Simulation summary

The (0 0 1) surface of Nb$_3$CN$_2$ [Immm, no. 71] (t$_{film}$ = 9.4 Å) was studied in GGA-PBE, where its vacuum work function equals 3.4 eV.